HSE06 hybrid DFT run on MnNi3 (space group R-3m) finished: net spin moment = 1.5 μ_B/atom; vs expt.: MnNi3 (Cu3Au type, Pm-3m): saturation moment per atom 1.1 μB (0 K, ordered state)
r2SCAN meta-GGA run on monoclinic Ga4AlP3Sb2(010) slab (space group Cm), 6.1 Å film finished: conduction band minimum below the vacuum level = 4.8 eV